Simulation summary

crystal	symmetry	system	theory	shortest Ag–Se bond length, q = -1 [Å]	Ag off-site displacement, q = -1 [Å]
rock-salt PbSe	Fm-3m	Ag on Pb's site	HSE06	2.85	0.27